Simulation summary

crystal  space group  system  functional  result
ZrMoN₂  P6̄m2  at a pressure of 5 GPa  GGA-PBE  near-Fermi-level density of states (DOS, window half-width ≈ 0.2 eV) 0.520 states/eV per atom; mean Fermi velocity ⟨v_F⟩ 2.664 10⁵ m/s
wurtzite CdS  P63mc  +1.5% biaxial strain in the (0001) plane  SevenNet-0 (machine-learned potential)  strain energy per atom 2.856 meV atom⁻¹; average in-plane stress (tensile positive) 1.136 GPa